compound	space group	system	functional	remark	isotropic ¹¹⁹Sn hyperfine coupling a [MHz]	axial ¹¹⁹Sn hyperfine coupling b (A∥ = a + 2b) [MHz]
rutile SnO2	P42/mnm	Al on Sn's site next to Zn on Sn's site, charge -2, spin 1/2, about Cs symmetry, nucleus: Sn with 6 O at 2.02 to 2.09 Å, 4.8 Å from the atom with the most spin	r2SCAN on HSE06 geometries	the isotropic part lacks core polarization	22.7	0.48
C (carbon)	Fd-3m	B_C-Sn_C complex, charge 0, spin 1/2, about C3v symmetry, nucleus: Sn with 6 C at 1.89 to 2.56 Å and 1 B at 1.94 Å, part of the defect, 1.94 Å from the atom with the most spin	DD-PBE0 on HSE06 geometries	the isotropic part lacks core polarization	-1353	-428
α-quartz silicon dioxide	P3₂21	S_O-Sn_Si complex, charge -1, spin 1/2, about C1 symmetry, nucleus: Sn with 3 O at 1.98 to 2.01 Å and 1 S at 2.49 Å, part of the defect and with the most spin	PBEsol on HSE06 geometries	the isotropic part lacks core polarization	-12397	-141
monoclinic HfO2	P21/c	Sn on Hf's site next to Zr on Hf's site, charge -1, spin 1/2, about C1 symmetry, nucleus: Sn with 6 O at 2.07 to 2.36 Å, part of the defect and with the most spin	DD-PBE0 on HSE06 geometries	this charge is never the stable one; the isotropic part lacks core polarization	-25472	-67.3